Calculated properties

formula	symmetry	system	method	remark	result
4H-SiC	P63mc	As on Si's site next to vanadium (V, which isn't a vacancy) on Si's site, 4H polytype, charge +1, spin 1/2, on the hexagonal site of Si and the quasi-cubic site of Si, about Cs symmetry, nucleus: As with 4 C at 1.91 to 1.93 Å, part of the defect, 3.17 Å from the atom with the most spin	DD-PBE0 on HSE06 geometries	-	⁷⁵As nuclear quadrupole coupling constant -11.3 MHz; ∫(ρ↑ − ρ↓) dV over the atom's Voronoi cell 0.016 electrons
zincblende gallium phosphide	F-43m	boron interstitial defect, in the lowest form on its migration path	PBEsol	a rival form or path lies close; not checked against measurements	charge-state -1 relaxation volume, Fermi level pinned to the valence band edge 8.3 Å³; charge-state -1 relaxation volume, Fermi level pinned to the conduction band edge 11.7 Å³
Mo (molybdenum)	Im-3m	freestanding 4.91 nm thick membrane with (110) surface orientation, made, 22 atomic layers, 300 K, current along [1-1-1]	PBEsol on rescaled r2SCAN geometries	not checked against measurements	width-normalized ballistic conductance at ΔE_F = -0.2 eV 76.6 G₀/nm; width-normalized ballistic conductance at ΔE_F = -0.1 eV 78.0 G₀/nm; width-normalized ballistic conductance at ΔE_F = +0.1 eV 85.5 G₀/nm; width-normalized ballistic conductance at ΔE_F = +0.2 eV 93.6 G₀/nm
a regular Al-O bond near the interface of amorphous Al2O3 on amorphous SiO2	-	0.1 Å into the amorphous Al2O3 from interface 2, total charge 0, reaction: Al-O + H2 → Al-H + H-O	HSE06	one path at one site in one model; the bonds that change differ from those named; not checked against measurements	energy change from the isolated neutral site and gaseous H2 to the initial state 0.59 eV; ΔE_FS vs. neutral site + H2(g) 1.28 eV
α-cristobalite SiO2(101) with 4.9 NH2 per nm²	-	etch step (*O)3Si(NH2) + HCl(g) → (*O)3SiCl + NH3(g) (HCl replacing NH2), 1.63 nm² cell	HSE06-D3(BJ)//r2SCAN+rVV10 with a CCSD(T) cluster correction	r2SCAN+rVV10 missed its lab check on barriers; a higher saddle may lie on the way; a lower path may exist; the saddle covers only a later part of the step; the surface is metastable, as it has a lower form	relative TS energy (separated reactants = 0) 0.54 eV
acac dissociation from adsorbed Rh(acac)(CO)2 into Rh(CO)2* + acac* on B-precovered Rh(211) (11.2 B/nm²)	-	1.78 nm² cell, acac: acetylacetonate	harmonic transition-state theory on rev-vdW-DF2	this method missed its lab check on clean surfaces' barriers; the surface itself rearranges; no saddle, and the path may rise further; may be too fast, as any rise to the separated fragments isn't counted	log10 of the forward rate constant in s⁻¹ at 200 °C 5.1; log10 of the forward rate constant in s⁻¹ at 300 °C 6.5; log10 of the forward rate constant in s⁻¹ at 400 °C 7.5
a 5-atom Mo cluster on hydroxylated monoclinic HfO2(-111), with 2.3 terminal OH and 2.3 bridging OH per nm²	-	lowest form found, unreacted with the surface	rev-vdW-DF2	the same calculation in r2SCAN+rVV10 missed its lab check; the intact adatom is only metastable; rests on an intact structure that is metastable against reacting with the surface	island binding energy per atom with respect to well-separated adatoms (> 0 if bound) 2.40 eV; adatom detachment energy (one atom, final state an isolated adatom) 2.89 eV
the aqueous cleavage of the Si-O bond of Si(OSiH3)F2-OSiH3 (a cluster model of SiO2) by H3PO4 with H3O⁺	-	3 further explicit waters, etchant at 1 mol/L, its parts already together, associative path	ωB97M-V/SMD//B3LYP-D4	this method missed its lab check	ΔE_elec of TS1 (Si-O formation) vs. separated reactants -23.8 kJ mol⁻¹; ΔE_elec of the first intermediate (adduct) vs. separated reactants -31.6 kJ mol⁻¹; E_el(TS2, H transfer) − E_el(separated reactants) -11.6 kJ mol⁻¹; electronic energy of the adduct intermediate IM2 with respect to the separated reactants -19.5 kJ mol⁻¹; electronic energy change from the isolated reactants to intermediate 3 (adduct) -16.9 kJ mol⁻¹
single Fe adatom on uncoated AlN(10-10)	-	-	PBEsol	the same calculation in r2SCAN+rVV10 missed its lab check on metal adatoms	energy change on adsorbing an isolated atom on the surface (negative if bound) -2.959 eV
alpha-alumina	-	carbon substitutional on oxygen, net spin 0 μB at charge +2 and 1 μB at charge +1	HSE06	it has rearranged away from the named sites; one charge is never the lowest (negative U)	charge-state transition level (+1/+2) referenced to the VBM 2.86 eV; charge-state transition level (+1/+2) under the CBM 5.25 eV
P-4m2 Si3Ge with 3.8×10²⁰ As atoms/cm³ occupying 1.04% of the Si positions	-	ordered alloy, periodic array of neutral dopants, site beside 2 Si and 2 Ge, at the undoped r2SCAN lattice, site symmetry mm2, no spin-orbit coupling	HSE06 on r2SCAN geometries	not checked against measurements; another form is close in energy, and other methods may prefer it	E_V(doped) − E_V(undoped) with the host cores aligned -0.023 eV; unfolded spectral weight of the valence band maximum 99 %; As character of the VBM 0.6 %; doping-induced conduction band edge shift (aligned at the host cores) -0.042 eV; conduction-band-edge spectral weight after doping 99 %; As contribution to the conduction band minimum 1.1 %
monoclinic zirconia	P21/c	lanthanum substitutional on zirconium complexed with a carbon substitutional on oxygen, charge 0, spin 1/2, on the O site with 4 Zr at a mean 2.21 Å, about C1 symmetry, nucleus: La with 6 O at 2.25 to 2.46 Å and 1 C at 2.57 Å, part of the defect, 2.57 Å from the atom with the most spin	r2SCAN on HSE06 geometries	-	∫(ρ↑ − ρ↓) dV over the atom's Voronoi cell 0.028 electrons
otherwise clean Si0.5Ge0.5(001)-2×1, strained to the lattice of Si (−2.0%)	-	reaction BH2* → BH* + H* (decomposition of an adsorbed fragment; the group's H moves to a surface Si atom that is three or more bonds from its site, and its B atom bonds to a surface Si atom that is two bonds from its site) at the two atoms of one dimer (Si-BH2 and Si-H), 2.36 nm² cell	transition-state theory on HSE06-D3(BJ)//r2SCAN+rVV10	r2SCAN+rVV10 missed its lab check on barriers; a state with two lone dangling bonds may have a lower, spin-polarized form; one random arrangement of the alloy; the surface rearranged as it relaxed	log₁₀ of the first-order rate constant for barrier crossing at 400 °C, in s⁻¹ -3.0; log₁₀ of the first-order rate constant for barrier crossing at 600 °C, in s⁻¹ 0.8
Si3H8* → SiH3SiH2SiH2* + H* on Si-terminated C54-TiSi2(111) with preadsorbed C6H6 at 1.7 nm⁻²	-	1.82 nm² cell	rev-vdW-DF2	this method missed its lab check on clean surfaces' barriers; an adsorbed state may be short-lived; the saddle is mainly another motion than the bond's breaking	reverse activation barrier from the separately adsorbed products 0.43 eV
hydroxylated wurtzite ZnO(0001) with a bridging OH density of 5.6 × 10¹⁴ cm⁻²	-	F atom (bonded to Cl; accepting an H bond from O) of intact adsorbed ClF3, coverage 0.92 per nm²	r2SCAN+rVV10	the slab has an unscreened polarization field; partly dissociated, with a bond stretched by over 18%; at best metastable, as a reacted form is lower; a bond of the surface opens	d(F–Cl) 1.88 Å; H···A hydrogen-bond length (accepted from O) 1.80 Å; height above the topmost non-hydrogen atom of the adsorbate-free surface 2.4 Å
interstitial O near SiO2 on the (0001) and (000-1) faces of 4H-SiC	-	2.0 Å into the amorphous SiO2 from interface 2, the C face, (000-1), of 4H-SiC against SiO2, bonded to 1 O + 1 Si at charge 0, bonded to 2 Si at charge -2	TASK	one site in one model; shallow levels aren't counted; its rebonding leaves an atom further out short of a bond; its depth differs with its charge	lowest-formation-energy charge state with the Fermi level at the valence band edge of 4H-SiC 0.00 e; defect charge state with the Fermi level at the conduction band edge of 4H-SiC -2 e
a-Ga-Zn-O (cation ratio Ga:Zn = 1:1)	-	O atom (bonded to 2 Ga and 1 Zn; to 3 Ga and 1 Zn without the defect; 3.12 Å from the defect) at an O vacancy (charge +2; the missing O was bonded to 2 Ga and 1 Zn; nearest metals Zn at 1.6 Å, Ga at 2.2 Å, Ga at 2.6 Å, Zn at 3.2 Å and Ga at 3.3 Å)	LAK on r2SCAN geometries	such values missed their lab check; a learned potential made the glass; includes a lasting rearrangement of the glass	¹⁷O quadrupolar coupling constant C_Q 3.64 MHz
silicon (space group Fd-3m) with a substitutional beryllium concentration of 1.5×10²¹ atoms/cm³ (3.12 at.%)	-	periodic array of neutral dopants, at the undoped r2SCAN lattice, no spin-orbit coupling	LAK on r2SCAN geometries	the same calculation in HSE06 missed its lab check	optical effective mass of the undoped host at the same hole concentration in the rigid-band approximation 0.451 m_e; unscreened plasma energy of the undoped host in the rigid-band approximation at the same hole concentration 3.08 eV
hydroxylated β-Ga2O3(010), with 5.8 terminal OH and 5.8 bridging OH per nm²	-	Zr atom (in C9H17N2Zr; bonded to 2 N and 5 C, and to 3 O of the surface) of the adsorbed product of the step O-H* + ZrCp(NMe2)3 → O-Zr(C5H5)(NMe2)2* + HNMe2, coverage 0.73 per nm²	r2SCAN on r2SCAN+rVV10 geometries	the product may have lower forms	ground-state QTAIM charge of Zr 2.42 e; final-state Bader charge of Zr, including the core-hole charge 2.32 e; adsorbate Bader electron gain in the core-hole state (overstates charge transfer) 0.31
a-In-Ga-O (cation ratio In:Ga = 3:1)	-	O atom (bonded to 4 In at 2.18 to 2.23 Å), defect-free, quenched sample 7	r2SCAN	such values missed their lab check; a learned potential made the glass	¹⁷O quadrupolar coupling constant C_Q 2.60 MHz; EFG asymmetry parameter η 0.88
a-InGaZnO (In:Ga:Zn = 1:1:2)	-	Ga atom (with a share of the trapped electrons; neighbours O at 1.87, 1.93 and 2.00 Å; nearest metal In at 2.74 Å; 2.22 Å from the defect) at an O vacancy holding one H (charge -1; as H on metal; the missing O was bonded to 1 In, 1 Ga and 2 Zn; nearest metals In at 2.0 Å, Zn at 2.0 Å, Zn at 2.1 Å, Ga at 2.2 Å and Zn at 3.4 Å)	LAK on r2SCAN geometries	such values missed their lab check; a learned potential made the glass; metals trap two of the electrons, and in HSE06 such forms are almost never as stable as charge +1	⁷¹Ga quadrupole coupling C_Q (eQV_zz/h) 28.3 MHz; EFG asymmetry parameter η 0.48
otherwise H-passivated Ge(110) surface	-	reaction Si(SiH3)4(g) → Si(SiH3)3* + SiH3* (dissociative adsorption) at two bonded surface atoms (bare Ge and bare Ge), 1.36 nm² cell	r2SCAN+rVV10	-	ΔE_ZPE of the intrinsic activation barrier (adsorbed state → TS) -0.05 eV; ZPE contribution to the saddle-point energy relative to the separated reactants -0.05 eV; ΔZPE_ads before reaction -0.01 eV; change in the product's energy relative to the separated reactants on including ZPE 0.03 eV
one adsorbed In atom on an Cu(100) substrate	-	-	RPBE	the same calculation in r2SCAN+rVV10 missed its lab check on barriers	activation energy for adatom hopping along the easiest direction 0.183 eV; adatom–surface atom exchange barrier, E_ex 0.773 eV
clean β-Si3N4(10-10) slab	-	C atom (in C5H7O2; bonded to H and 2 C) of reacted acetylacetone (enol) (split into C5H7O2 (on Si) and H (on N)), coverage 0.76 per nm²	r2SCAN ΔSCF on r2SCAN+rVV10 geometries	its lab check passed, but had no case like this; other products may be lower; less sure, as electrons probably drifted into a level that the hole pulls down	C 1s binding energy (referenced to the vacuum level of the adsorbate-free surface, calibrated to one measured line) 290.65 eV
reaction cyclo[CCCCHCH]* → CCHCHCC* on Al-terminated D023-ZrAl3(110)	-	-	rev-vdW-DF2	this method missed its lab check	activation energy from the adsorbed reactant 0.92 eV
a-InGaZnO (In:Ga:Zn = 10:1:1)	-	O atom (of a hydroxyl; neighbours Ga at 1.86 Å (which has 5 O), In at 2.24 Å (6 O); H at 0.996 Å; 1.0 Å from the defect) at interstitial H (charge +1; as a hydroxyl; nearest metals Ga at 2.4 Å, In at 2.6 Å, In at 2.8 Å, In at 2.9 Å and Zn at 3.2 Å)	HSE06 ΔSCF on r2SCAN geometries	a learned potential made the glass; includes a lasting rearrangement of the glass; without the cell's charged background, about 0.2 eV higher per unit of positive charge	ΔE_B(O 1s) with respect to the pristine-film O average 1.46 eV
LiF(100)	-	ligand transfer F* + SiCl(CH3)3 → Cl* + SiF(CH3)3, which hands Cl to a top Li atom (originally bonded to 5 F), 1.18 nm² cell	transition-state theory on rev-vdW-DF2//r2SCAN+rVV10	r2SCAN+rVV10 missed its lab check on barriers; the products lie above the transition state	log10 of the rate constant (s⁻¹) from the adsorbed state at 150 °C -3.3; log10 of the rate constant (s⁻¹) from the adsorbed state at 250 °C -0.2; log10 of the rate constant (s⁻¹) from the adsorbed state at 350 °C 1.9
vitreous Nb2O5	-	one triplet O2 molecule	transition-state theory on rev-vdW-DF2 on r2SCAN+rVV10 geometries	not checked against measurements; a learned potential made the glass; the search can miss sites where the gas takes an electron or reacts; uncertain by an order of magnitude or more; a real film may be far more permeable; in some cells what the saddle joins is unconfirmed, or the top is approximate, as no saddle converged, or a lower path may be missing	log10 of the permeability coefficient in mol/(m·s·Pa) at infinite dilution and 25 °C, median over 5 simulation cells -42.9; log10 of the permeability coefficient in mol/(m·s·Pa) at infinite dilution and 200 °C, median over 5 simulation cells -32.9; log10 of the permeability coefficient in mol/(m·s·Pa) at infinite dilution and 400 °C, median over 5 simulation cells -27.7
a bilayer of SnSSe (S-Sn-Se from the bottom) on SnS2 in AbC AbC stacking	-	sites lettered from the bottom, anions in capitals, strained to a common lattice	HSE06-D3(BJ) on r2SCAN+rVV10 geometries	not checked against measurements	electrostatic potential step Δφ across the slab (vacuum above minus below) 318.8 mV
bare GaN(10-10)	-	surface N atom (bonded to 3 Ga, and to Al of the adsorbate; 0.1 Å above the adsorbate-free surface's top heavy atom) beside intact adsorbed AlEt3, coverage 1.01 per nm²	r2SCAN on r2SCAN+rVV10 geometries	at best metastable, as a reacted form is lower	ground-state QTAIM charge of N -1.78 e; final-state Bader charge of N, including the core-hole charge -1.45 e
interstitial O near the interface of HfSiO4 on Si(001)	-	7.8 Å into the Si from interface 2, the lower (001) face of Si against HfSiO4, bonded to 2 Si at charge 0	HSE06	one site in one model	net magnetic moment (spin only) in charge state 0 0.00 μ_B; closest-neighbor bond length of the O atom, to Si, charge state 0 1.610 Å; Q(O) from IAO analysis, charge state 0 -0.92 e
zinc-blende ZnSe	F-43m	P on Zn's site, charge +1, no free-carrier scattering, 1e20 defects/cm³	PBEsol (partly with r2SCAN force constants) + T-matrix and Boltzmann transport	the same calculation in r2SCAN missed its lab check on dopants that give free carriers; the defect's scattering is probably a little low; from a small supercell, whose images affect the defect strongly	κ_ph at room temperature for a 20 nm phonon-boundary scattering length 2.88 W/m·K; κ_ph at room temperature for a 100 nm phonon-boundary scattering length 4.68 W/m·K; κ_ph at room temperature for a 1000 nm phonon-boundary scattering length 6.61 W/m·K